Simulation summary

- TlIn4I4Br (Immm): DFT-PBEsol mean distance from Br to its 6 nearest neighbours 3.291 Å
- ordered K0.5Na0.5InBr2 (P2/m): DFT-HSE06 mean distance from Br to its 6 nearest neighbours 3.275 Å
- Cs2KInBr2Cl2 (P2/m): DFT-r2SCAN mean distance from Br to its 6 nearest neighbours 3.418 Å, mean distance from Cl to its 6 nearest neighbours 3.416 Å